First-principles data

According to rev-vdW-DF2, CH3/Al-terminated Al3Ti(110) with an C precoverage of 10.7 nm⁻² (1.4 nm² cell) (remark: this method missed its lab check on clean surfaces; the surface itself rearranges; the layer rearranges into a lower form than its reference; the layer has a lower arrangement that the search missed; may include a further rebuilding of the surface) has an adsorption energy (negative if bound) of -2.96 eV and a change in adsorption energy from the clean surface (positive if weaker) of -1.02 eV.

At the r2SCAN+rVV10 level, the Rh(100) surface carrying 3.5 adsorbed fluorine atoms per nm², with no termination before adsorption (1.15 nm² cell) (remark: from a provisional projection; its electronic state is in doubt) shows a mean ICOHP of the intact back bonds to Rh before the modification (surface Rh bonded to 1 F of the added atoms) of -1.33 eV and a mean ICOHP of the intact back bonds to Rh after the modification (surface Rh bonded to 1 F of the added atoms) of -1.21 eV.

According to r2SCAN+rVV10, the reaction O-Sb(OEt)2* + Te(SiMe3)2 → O-Sb(OEt)(Te(SiMe3))* + SiMe3(OEt) (ligand swap with a co-reactant; following O-H* + Sb(OEt)3 → O-Sb(OEt)2* + EtOH; the grafted Sb is bonded to one O of the surface) on alpha-cristobalite SiO2 (101) surface, single silanol coverage 4.9 /nm² (1.63 nm² cell) has a Sb-Te distance at the transition state (a bond that the reaction forms) of 3.15 Å, a Si-O distance at the transition state (a bond that the reaction forms) of 2.00 Å, a Te-Si distance at the transition state (a bond that the reaction breaks) of 2.85 Å, a Sb-O distance at the transition state (a bond that the reaction breaks) of 2.08 Å and a lower bound on the transition state's imaginary frequency of 86 cm-1.

According to PBE0-D3(BJ)/SMD//B3LYP-D4 with no outer waters and a literature proton hydration energy, the reaction [Sr(C2H4NO2)(H2O)7]⁺(aq) ⇌ [Sr(C2H4NO2)(OH)(H2O)6](aq) + H⁺(aq) (ligand, in any protonation state: glycinate) (remark: the same calculation in ωB97M-V/SMD missed its lab check; the method's mean absolute error on like measurements is 4.1 log units) has a pKa at 25 °C of 18.4.